Ta5Cr4Ru in P4/mmm by DFT (r2SCAN) => DOS(E_F) 0.58 per eV per atom
Co16Ta6Si7 in #225 by DFT (r2SCAN) => net magnetic moment μ 0.0 μ_B/atom
V4PbSe8 in #12 by DFT (r2SCAN) => average QTAIM charge of Pb 1.02 e, average QTAIM charge of V 1.40 e, average QTAIM charge of Se -0.83 e
AuPdMg2 in #123 by DFT (r2SCAN) => reflectance at 450 nm 72 %, reflectance at 550 nm 68 %, reflectance at 633 nm 78 %, reflectance at 650 nm 80 %
SnZrO4 in #65 by DFT (r2SCAN) => single-crystal elastic constant C11 413 GPa, single-crystal elastic constant C12 14.7 GPa, single-crystal elastic constant C13 168 GPa, single-crystal elastic constant C22 435 GPa, single-crystal elastic constant C23 126 GPa, single-crystal elastic constant C33 447 GPa
MoSc2Ba3O9 in #164 by DFT (r2SCAN) => bulk modulus K 141 GPa
U3SrRb4O12 in #229 by r²SCAN + SOC => spin splitting ΔE_VB 0.00 meV, valence-band spin-splitting coefficient α 0.00 eV Å, CB spin splitting 0.00 meV, coefficient α of the linear-in-k spin splitting in the conduction band 0.00 eV Å
Au11SrGe in #12 by DFT (r2SCAN) => heat of formation -0.2 eV/atom